DFT results

Crystal  Space group  System  Method  Remark  Result
Si(111) with a monolayer of H (one on each outermost Si atom)  -  etch step (*Si)GeH2(OH) + H(g) → *Si• + GeH3(OH)(g) (H• breaking the last Ge-Si back bond, from the Ge side), 1.15 nm² cell  r2SCAN+rVV10  this method missed its lab check on barriers; a lower path may exist; for an etchant aimed at that atom, though a free one may go elsewhere; semilocal DFT tends to lower or remove radicals' barriers  Ea (from the adsorbed state) 0.06 eV; transition-state energy relative to the separated reactants -0.04 eV; transition-state energy relative to the adsorbed products 1.02 eV; largest forward energy span between any two states of the reaction profile, including desorption 0.26 eV
Si2N2O  Cmc21, orthorhombic  P_{Si}-P_{Si}, charge -1, spin 1/2, about C1 symmetry, nucleus: Si with 1 O at 1.63 Å and 3 N at 1.70 to 1.74 Å, 3.8 Å from the atom with the most spin  DD-PBE0 on HSE06 geometries  this charge is never the stable one  Voronoi spin population of the atom 0.001 electrons
W(CO)6 adsorbed on bare AlN(10-10)  -  coverage 1.08 per nm², reacted: split into WC6O5 (on Al and N) and O (on Al), 1 C-O bond opened  RPBE-D3//r2SCAN+rVV10  not checked against measurements; other products may be lower  ΔE_ads, reactive, from the gas phase (exothermic < 0) -5.26 eV
product complex of the gas-phase ligand exchange SiH2(CH3)(N(CH3)2) + Al(CH3)3 → SiH(CH3)2(N(CH3)2) + AlH(CH3)2  -  singlet  ωB97X-D3(BJ)  -  Al-H bond distance (bond that forms during the reaction) 1.62 Å; bond order (Mayer) of the Al–H bond formed on going from reactants to products 0.92
Co  Fm-3m  (11 -1 1) surface, unreconstructed, vicinal to (100)  DFT-PBEsol  not checked against measurements  workfunction 4.7 eV
bixbyite In2O3  Ia-3  N on O's site next to Ti on In's site, charge +1, spin 1/2, on the In site with 6 O at a mean 2.19 Å, about C1 symmetry, nucleus: In with 5 O at 2.18 to 2.21 Å and 1 N at 2.28 Å, 2.28 Å from the atom with the most spin  hybrid DFT (HSE06)  this charge is never the stable one; the isotropic part lacks core polarization  A_iso(¹¹⁵In) -122 MHz; anisotropic ¹¹⁵In hyperfine interaction constant b (A∥ = a + 2b) 2.07 MHz
2H-WSe2 (P63/mmc) with Ti on 4.17% of the W sites (6.7×10²⁰ cm⁻³)  -  bulk layered crystal, periodic array of neutral dopants, at the undoped r2SCAN+rVV10 lattice, no spin-orbit coupling  r2SCAN on r2SCAN+rVV10 geometries  not checked against measurements  fraction of the conduction band edge state on titanium 0.9 %; conduction band edge spin splitting (minority minus majority) 0.011 eV
a Si vacancy near the interface of SiO2 on relaxed Si0.5Ge0.5(001)  -  4.9 Å into the Si0.5Ge0.5 from interface 2, at a site bonded to 2 Ge + 2 Si  hybrid DFT (HSE06)  one site in one model  total spin moment in charge state -1 1 μB; d(Si–Si), shortest across the vacancy in the -1 charge state 2.71 Å; largest atomic Hirshfeld spin population, on Ge, charge state -1 0.29 μB
4H-SiC  -  Pt_{i} defect, 4H polytype, charge -1, spin 1/2, about C1 symmetry, nucleus: Si with 4 C at 1.79 to 1.90 Å, 2.75 Å from the atom with the most spin  r2SCAN on HSE06 geometries  the isotropic part lacks core polarization  Si-29 contact hyperfine constant -37.4 MHz; anisotropic HF interaction constant b for ²⁹Si (defined by A∥ = a + 2b) -0.51 MHz
α-cristobalite SiO2(101) with 4.9 single silanols per nm²  -  gain peak (mostly the antisymmetric C-H stretch of CH2 bonded to C and O) in the infrared difference spectrum (after less before, reacting groups only, field normal to the surface, 20 cm-1 line width) of the step O-HfCl3* + glycol → O-HfCl2(OCH2CH2OH)* + HCl (earlier: HfCl4 binds at O-H and loses Cl as HCl), 1.6 nm² cell  r2SCAN+rVV10  not checked against measurements; the product may have lower forms  increase in IIR per cell, reported as one line of the same peak amplitude 7.5 km/mol
NbAl3  I4/mmm, tetragonal  Ta_{Al} defect, the lowest of the inequivalent sites, rich limits set by the pure elements or spontaneous vacancies, ignoring other compounds  DFT (r2SCAN)  not checked against measurements  solution energy of Ta under Nb-rich conditions, relative to bulk Ta 0.72 eV; solution energy of Ta under Al-rich conditions, relative to bulk Ta 1.37 eV
reaction Ir(acac)(CO)2* → Ir(CO)2* + acac* on Ir(211) precovered with 1.6 acac per nm²  -  1.82 nm² cell, acac: acetylacetonate  r2SCAN+rVV10//rev-vdW-DF2  the same calculation in rev-vdW-DF2 missed its lab check on clean surfaces' barriers; the layer rearranges into a higher form than its reference, and a lower one may exist; the layer has a lower arrangement that the search missed; the barrier may be too high, as the path starts above the reactants' lowest state; the search may have missed a lower arrangement of the layer  forward activation barrier from the adsorbed reactant 0.33 eV